| crystal | symmetry | system | functional | remark | result |
|---|---|---|---|---|---|
| Cu3 In2 O6 Sc1 | C2/m | biaxially strained by -1.2% in the (001) plane | DFT-PBEsol | - | elastic strain energy 2.572 meV per atom; direction-averaged in-plane stress σ$_{ip}$ (positive for tension) -2.347 GPa |
| C6 Mo2 Ta3 V1 | Pm | biaxially strained by -4.5% in the (100) plane, cell otherwise fixed | SevenNet-0 (machine-learned potential) | - | elastic strain energy 99.17 meV per atom; direction-averaged in-plane stress σ$_{ip}$ (positive for tension) -37.30 GPa |
| c-boron monophosphide | - | -1% axial strain in the [110] direction | DFT-r2SCAN | - | elastic strain energy 1.536 meV per atom; longitudinal stress in uniaxial tension (+) or compression (−) -4.106 GPa |
| wurtzite Si$_{0.5}$Ge$_{0.5}$ | - | biaxially strained by -2.4% in the (0001) plane, cell otherwise fixed | DFT-PBEsol | - | elastic strain energy 17.58 meV per atom; direction-averaged in-plane stress σ$_{ip}$ (positive for tension) -5.714 GPa |
| Hg1 S1 Se1 Zn1 | Pmm2 | biaxially strained by -1.5% in the (001) plane | Stillinger-Weber (force field) | - | elastic strain energy 2.688 meV per atom; direction-averaged in-plane stress σ$_{ip}$ (positive for tension) -1.199 GPa |
| cubic perovskite rubidium trifluorozincate | - | biaxially strained by +1.5% in the (111) plane | DFT-PBE | - | elastic strain energy 2.529 meV per atom; direction-averaged in-plane stress σ$_{ip}$ (positive for tension) 1.819 GPa |
| Mo2GaC MAX phase | P63/mmc | -0.8% uniaxial strain along [1-100] | PET-OMat-S (machine-learned potential) | - | elastic strain energy 0.572 meV per atom; longitudinal stress in uniaxial tension (+) or compression (−) -1.667 GPa |
| β-quartz silicon(IV) oxide | - | -1.5% axial strain in the [0001] direction | DFT-PBE | - | elastic strain energy 0.969 meV per atom; longitudinal stress in uniaxial tension (+) or compression (−) -1.445 GPa |
| ilmenite-type MgGeO3 | R-3 | +0.75% uniaxial strain along [11-20] | DFT (LDA) | - | elastic strain energy 0.446 meV per atom; longitudinal stress in uniaxial tension (+) or compression (−) 2.283 GPa |
| ordered Zr$_{0.5}$Ti$_{0.5}$N | P2/m | ε = +2.4% along [001], all other strain components zero | MACE-MPA-0 (machine-learned potential) | - | elastic strain energy 7.552 meV per atom; longitudinal stress in uniaxial tension (+) or compression (−) 9.059 GPa |
| Cu1 Ta1 | C2/m | ε = -1.5% along [100], all other strain components zero | ADP (force field) | doubtful: it relaxed to a cell whose proportions differ from the given one's by over 8% | elastic strain energy 3.413 meV per atom; longitudinal stress in uniaxial tension (+) or compression (−) -4.523 GPa |
| As1 Ga1 In1 P1 | P3m1 | [1$\bar{1}$00]–[11$\bar{2}$0] shear strain: +1.8% | GFN1-xTB (tight binding) | - | elastic strain energy 0.656 meV per atom; τ 0.489 GPa |
| Ga3AlN4 | Pm | -0.75% biaxial strain in the (001) plane | GFN1-xTB (tight binding) | - | elastic strain energy 0.895 meV per atom; direction-averaged in-plane stress σ$_{ip}$ (positive for tension) -1.526 GPa |
| C1 Ge1 Si14 | P3m1 | +0.8% axial strain in the [11$\bar{2}$0] direction | PET-OMat-S (machine-learned potential) | - | elastic strain energy 0.473 meV per atom; longitudinal stress in uniaxial tension (+) or compression (−) 1.049 GPa |
| ordered Mg$_{0.75}$Zn$_{0.25}$O | P4/mmm | ε = -3.6% along [001], all other strain components zero | PET-OMat-S (machine-learned potential) | - | elastic strain energy 11.85 meV per atom; longitudinal stress in uniaxial tension (+) or compression (−) -11.65 GPa |
| La2Pt3Pd3 | P-4m2 | +2% biaxial strain in the (100) plane | DFT (LDA) | - | elastic strain energy 7.863 meV per atom; direction-averaged in-plane stress σ$_{ip}$ (positive for tension) 3.405 GPa |